compound & symmetry & case & method & remark & result \\
\hline
Al7Te10 & #155 & - & r²SCAN & signs depend on the cell's orientation & second-harmonic generation coefficient d11 9.43 pm/V \\
β-Ca2SiO4 & - & - & r²SCAN & - & thermal expansion contribution to the band gap temperature coefficient at 300 K -0.32 meV/K; zero-point lattice expansion (ZPLE) contribution to the band gap ZPR -69 meV; band gap shift at 300 K due to zero-point and thermal lattice expansion -131 meV \\
FeOF & #84 & T = 600 K & r2SCAN+U & - & Λ_median of heat-carrying phonons 5.8 nm; v_median of heat-carrying phonons 3.4 km s⁻¹; median phonon scattering time for heat-carrying modes 1.6 ps \\
orthorhombic CaHfO3 & Pnma & - & r²SCAN & - & rms vibrational amplitude of calcium along a single axis at T = 0 K 0.049 angstrom; rms vibrational amplitude of hafnium along a single axis at T = 0 K 0.027 angstrom; rms vibrational amplitude of oxygen along a single axis at T = 0 K 0.057 angstrom \\
CdBeTe2 & #26 & T = 600 K & r2SCAN+rVV10 & - & a-axis lattice thermal conductivity of a single 100 nm grain 2.5 W m⁻¹ K⁻¹; intragrain lattice thermal conductivity along b for a grain size of 100 nm 1.6 W m⁻¹ K⁻¹; intragranular κ_lat along the c axis (grain size 100 nm) 1.6 W m⁻¹ K⁻¹ \\
Ba2CuAsO & #11 & T = 300 K & r2SCAN+rVV10 & - & lattice contribution to the thermal conductivity parallel to a 2.0 W m⁻¹ K⁻¹; κ_L,b 2.9 W m⁻¹ K⁻¹; lattice thermal conductivity along the c axis 2.1 W m⁻¹ K⁻¹ \\
La2BiO5 & #14 & negative charge carriers (e⁻) & HSE06 with spin–orbit coupling & - & S at carrier concentration 1e+18 cm⁻³ and T = 900 K -6 uV/K; S at carrier concentration 1e+19 cm⁻³ and T = 900 K -11 uV/K; S at carrier concentration 1e+20 cm⁻³ and T = 900 K -57 uV/K; S at carrier concentration 1e+21 cm⁻³ and T = 900 K -81 uV/K \\
CoIrF6 & #148 & - & r2SCAN+U & - & rms vibrational amplitude of cobalt along a single axis at T = 0 K 0.042 angstrom; rms vibrational amplitude of iridium along a single axis at T = 0 K 0.030 angstrom; rms vibrational amplitude of fluorine along a single axis at T = 0 K 0.062 angstrom \\
Zr2Pd2InSb & #122 & - & r²SCAN & - & low-frequency dielectric constant 24 \\
As2TeSe2 & #12 & negative charge carriers (e⁻) & r2SCAN with spin–orbit coupling & The undoped crystal's own electrons and holes change the coefficient by 10 μV/K or more up to 10¹⁹ per cm³ at 900 K, and the second set's often at heavier doping and lower temperature too. Those values hang on the gap, and on giving electrons and holes the same relaxation time. r2SCAN usually makes a gap too narrow. HSE06 gives these bands a gap of 0.91 eV & S at carrier concentration 1e+18 cm⁻³ and T = 300 K -404 uV/K; S at carrier concentration 1e+19 cm⁻³ and T = 300 K -211 uV/K; S at carrier concentration 1e+20 cm⁻³ and T = 300 K -66 uV/K; S at carrier concentration 1e+21 cm⁻³ and T = 300 K -40 uV/K \\
Sr2TbCu2GaO7 & Ima2 & - & r²SCAN & without LO-TO splitting & top zone-centre optical mode 676 cm⁻¹ \\
K2LiAlH6 & #166 & - & r²SCAN & - & E_f -0.4 eV per atom \\
Y2Co(SO4)2(TeO3)2 & #2 & - & r2SCAN+U & without LO-TO splitting & top zone-centre optical mode 1161 cm⁻¹ \\
Nb2BN & #63 & - & r²SCAN & - & EPC constant λ 0.58; percentage of the electron-phonon coupling constant λ from the three lowest branches 42 %; SC transition temperature (Tc) 3.4 K; superconducting critical temperature T_c (anisotropic calculation) 11 K; Tc (McMillan) 4.0 K; Allen–Dynes T_c 4.1 K \\
Nb4SiSe8 & #160 & - & r²SCAN & - & phonon cut-off frequency ν_max 366 cm⁻¹; frequency of the highest longitudinal optical (LO) mode at the Γ point 366 cm⁻¹; ⟨ω_ph⟩ 184 cm⁻¹; Debye characteristic temperature from the first moment of the phonon spectrum 352 K; maximum phonon gap 23 cm⁻¹; zero-point energy correction 34.1 meV/atom \\
MgF2 & #205 & holes in the valence band & r2SCAN with spin–orbit coupling & The holes are so heavy that they may hop rather than move in bands, which the calculation assumes & S at carrier concentration 1e+18 cm⁻³ and T = 900 K 932 uV/K; S at carrier concentration 1e+19 cm⁻³ and T = 900 K 734 uV/K; S at carrier concentration 1e+20 cm⁻³ and T = 900 K 536 uV/K; S at carrier concentration 1e+21 cm⁻³ and T = 900 K 337 uV/K \\